Simulation summary

Within PBEsol, MgMoZr2 (P4/mmm, no. 123) is found to have a lowest q = 0 optical phonon frequency ν_opt (minus sign if imaginary) of 98.13 cm^-1.
Within PBEsol, GaIrSc (Pnma, no. 62) is found to have a lowest q = 0 optical phonon frequency ν_opt (minus sign if imaginary) of 45.21 cm^-1.
Within PET-MAD-S 1.6 (machine-learned potential), IrPd5 (P-6m2) is found to have a lowest q = 0 optical phonon frequency ν_opt (minus sign if imaginary) of 36.30 cm^-1.
CrMnSiV (F-43m, no. 216) was studied in PET-OMat-S (machine-learned potential), where its lowest q = 0 optical phonon frequency ν_opt (minus sign if imaginary) equals 254.4 cm^-1.
Within PET-OMat-S+D3(BJ) (machine-learned potential), ordered W0.5Mo0.5S0.5Se1.5 (P21/m, no. 11) is found to have a lowest q = 0 optical phonon frequency ν_opt (minus sign if imaginary) of 22.54 cm^-1.
Co3Cu (P4/mmm) was studied in PET-OMat-S (machine-learned potential), where its lowest q = 0 optical phonon frequency ν_opt (minus sign if imaginary) equals 140.1 cm^-1.
Within PET-MAD-S 1.6 (machine-learned potential), Pt5Ti (Cmmm, no. 65) is found to have a lowest q = 0 optical phonon frequency ν_opt (minus sign if imaginary) of 84.78 cm^-1.
Nb3Pt2V3 (R32, no. 155) was studied in PBEsol, where its lowest q = 0 optical phonon frequency ν_opt (minus sign if imaginary) equals 76.78 cm^-1.